With MACE-MPA-0 (machine-learned potential), we obtain for ZrV2CrC4 in R3m a bulk modulus of 306 GPa.
With GGA-PBEsol, we obtain for Ba4ZnO5 in I4 a volume of 19.0 Å³/atom.